Simulation summary

With r²SCAN, we obtain for PtPd2 (P-3m1) (+1% isotropic strain within the (0001) plane) a (0001) out-of-plane strain of -1.040 %.